Computed values

PdAgF4 (space group P21/c), (001) surface, 11.2 Å film | DFT-r2SCAN | ionization potential: 6.98 eV